At the LAK on r2SCAN geometries level, an O atom (bonded to 3 In and 1 Zn; 3.33 Å from the defect) at an O vacancy (charge +2; the missing O was bonded to 4 In; nearest metals In at 2.0 Å, In at 2.5 Å, In at 2.9 Å, In at 3.0 Å and Zn at 3.2 Å) in amorphous indium zinc oxide with an atomic In:Zn ratio of 5:1 (remark: such values missed their lab check; a learned potential made the glass; includes a lasting rearrangement of the glass; the sign means little, as η is near 1) shows a ¹⁷O quadrupole coupling constant (C_Q) of 1.38 MHz.
According to RPBE on r2SCAN geometries, Mo hopping between interstitial positions in hafnium diboride [P6/mmm] (remark: not checked against measurements; a lower path may be missing) has a migration barrier within the (001) plane of 2.18 eV, an upper limit on the migration energy for diffusion in all three dimensions of 2.28 eV and an activation energy for migration as a true interstitial, with no stop on a host atom's site of 0.96 eV.